First-principles data

Ga6AlAs4Sb3 (Cm), Si substituting for Sb (site 3 of 3), 1 in 9; r²SCAN; unit-cell edge length a 7.142 angstrom; b 4.125 angstrom; unit cell dimension c 23.83 angstrom; doped-site bond distance d_avg, averaged over the 4 nearest neighbours 2.395 angstrom; per-atom volume change ΔV/V_0 -1.615 %
BaAl2O4 (P6322), Cd atom occupying an Al lattice site (CdAl), 1 in 12; r²SCAN; unit-cell edge length a 5.248 angstrom; unit cell dimension c 8.974 angstrom; doped-site bond distance d_avg, averaged over the 4 nearest neighbours 2.092 angstrom; per-atom volume change ΔV/V_0 2.635 %
FePt2Zn (P4/mmm), Au substituting for Fe, 1 in 8; r²SCAN; unit-cell edge length a 2.807 angstrom; unit cell dimension c 7.217 angstrom; doped-site bond distance d_avg, averaged over the 12 nearest neighbours 2.772 angstrom; per-atom volume change ΔV/V_0 1.341 %
LaRu2Si2N (I4/mmm), Ge atom occupying a Si lattice site (GeSi), 5.56% Ge; r²SCAN; unit-cell edge length a 4.102 angstrom; unit cell dimension c 11.48 angstrom; avg. dopant–NN distance 1.855 angstrom; per-atom volume change ΔV/V_0 0.439 %